{"formula": "Mo-Al compound Mo3Al", "sg": "Pm-3n, no. 223", "case": "point defect Ag_Al", "xc": "RPBE on r2SCAN geometries", "remark": "not checked against measurements", "defect formation energy of dissolved Ag, chemical potentials fixed by bulk Ag and bulk Al [eV]": 2.48}
{"formula": "RuSi (ruthenium monosilicide)", "sg": "Pm-3m, no. 221", "case": "point defect Mn_Ru, chemical-potential range limited by precipitation of the pure elements or by vacancies forming spontaneously, without other compounds as competing phases", "xc": "r2SCAN meta-GGA", "remark": "not checked against measurements", "defect formation energy of dissolved Mn, Ru-rich chemical potentials, bulk Mn reference [eV]": -0.30, "defect formation energy of dissolved Mn, Si-rich chemical potentials, bulk Mn reference [eV]": -0.57}
{"formula": "Nb2N (niobium subnitride)", "sg": "P-31m, no. 162", "case": "bound C–vacancy pair, with the vacancy on the N site,, minimum-energy N site, C bound to 6 Nb, vacancy formation energy included, C source diamond, removed N relative to the element", "xc": "r2SCAN+rVV10 on rescaled r2SCAN geometries", "remark": "not checked against measurements", "E_sol (no ZPE) [eV]": 1.23}
{"formula": "TiC", "sg": "Fm-3m", "case": "S trapped at a vacancy of Ti, S next to 5 Ti and 6 C, host C displaced off the lattice sites, including the vacancy's formation, S taken from S2 gas, removed Ti referred to the pure element", "xc": "r2SCAN meta-GGA", "remark": "not checked against measurements", "E_sol (no ZPE) [eV]": 5.26, "ZPE-corrected solution energy [eV]": 5.31}
{"formula": "excess Sn atom in non-crystalline Zr41Si11N48", "case": "relaxation started from the biggest holes in the network, averaged over sites", "xc": "RPBE on r2SCAN geometries", "remark": "not checked against measurements; a learned potential made the glass", "dissolution energy relative to bulk Sn [eV]": 1.37}
{"formula": "tantalum nitride (Ta4N3)", "sg": "I4/mmm, no. 139", "case": "point defect Ni_N, vacancy-ordered rock-salt structure, lowest-energy inequivalent site", "xc": "r2SCAN meta-GGA", "remark": "not checked against measurements; the ideal crystal is unstable in this method", "E_sol(Ni) vs. bulk Ni and N2 [eV]": 4.81}
{"formula": "one excess Ir atom in hydrogenated a-Si with 10% H", "case": "in the 0 charge state, mean over the most stable site of each cell", "xc": "r2SCAN+rVV10 on r2SCAN geometries", "remark": "not checked against measurements; a learned potential made the glass; an electronic state is unsure; the glass settled further in some cells", "dissolution energy relative to bulk Ir [eV]": -1.12, "E_sol (ref. free Ir atom) [eV]": -8.70}
{"formula": "ZrN (zirconium(III) nitride)", "sg": "Fm-3m, no. 225", "case": "point defect Ga_N", "xc": "PBEsol on r2SCAN geometries", "remark": "not checked against measurements", "E_sol(Ga) vs. bulk Ga and N2 [eV]": 6.62}
{"formula": "AuAl2 (gold dialuminide)", "sg": "Fm-3m, no. 225", "case": "bound P–vacancy pair, with the vacancy on the Al site,, P with 4 Au and 6 Al neighbors, incl. vacancy formation, μ_P from PH3 with H2 released, μ_Al from pure Al", "xc": "RPBE on rescaled r2SCAN geometries", "remark": "not checked against measurements", "E_sol (no ZPE) [eV]": 1.52, "impurity solution energy after r2SCAN zero-point correction [eV]": 1.33}
{"formula": "excess Mo atom in non-crystalline MgAl2O4", "case": "in the 0 charge state, mean over the most stable site of each cell", "xc": "HSE06 on r2SCAN geometries", "remark": "not checked against measurements; a learned potential made the glass", "E_sol (ref. free Mo atom) [eV]": -0.05}
{"formula": "Ti3SiC2 (titanium carbosilicide)", "sg": "P6_3/mmc, no. 194", "case": "point defect Be_Ti, lowest-energy inequivalent site", "xc": "r2SCAN meta-GGA", "remark": "not checked against measurements", "defect formation energy of dissolved Be, chemical potentials fixed by bulk Be and bulk Ti [eV]": 3.03}
{"formula": "RhAl", "sg": "Pm-3m", "case": "Au on Al's site, rich limits set by the pure elements or spontaneous vacancies, ignoring other compounds", "xc": "PBEsol on r2SCAN geometries", "remark": "not checked against measurements", "defect formation energy of dissolved Au, Rh-rich chemical potentials, bulk Au reference [eV]": 0.17, "defect formation energy of dissolved Au, Al-rich chemical potentials, bulk Au reference [eV]": 2.11}
{"formula": "TiTaN2", "sg": "I41/amd", "case": "interstitial Be, an ordered alloy", "xc": "r2SCAN meta-GGA", "remark": "not checked against measurements", "dissolution energy of Be, referenced to bulk Be [eV]": 3.63}
{"formula": "TaSi2 (tantalum disilicide)", "sg": "P6_222, no. 180", "case": "point defect Ga_i", "xc": "optB86b-vdW on r2SCAN geometries", "remark": "not checked against measurements; it pushes an atom of Si off its site", "dissolution energy of Ga, referenced to bulk Ga [eV]": 4.27}
{"formula": "IrSi", "sg": "Pnma", "case": "Br trapped at a vacancy of Si, Br next to 6 Ir and 4 Si, including the vacancy's formation, Br taken from Br2 gas, removed Si referred to the pure element", "xc": "PBEsol on rescaled r2SCAN geometries", "remark": "not checked against measurements", "E_sol (no ZPE) [eV]": 3.89, "impurity solution energy after r2SCAN zero-point correction [eV]": 3.92}
{"formula": "tantalum nitride (Ta4N5)", "sg": "I4/m, no. 87", "case": "point defect K_i", "xc": "PBEsol on r2SCAN geometries", "remark": "not checked against measurements", "dissolution energy of K, referenced to bulk K [eV]": 4.01}